compound	system	theory	remark	¹¹⁵In isotropic hyperfine constant [MHz]	anisotropic ¹¹⁵In hyperfine interaction constant b (A∥ = a + 2b) [MHz]
bixbyite In2O3	Na substituting for In (Na(In)), charge -1, spin 1/2, on the In site with 6 O at a mean 2.18 Å, about C1 symmetry, nucleus: In with 6 O at 2.08 to 2.40 Å, 2.4 Å from the atom with the most spin	DD-PBE0 on HSE06 geometries	this charge is never the stable one; the isotropic part lacks core polarization	-214	2.96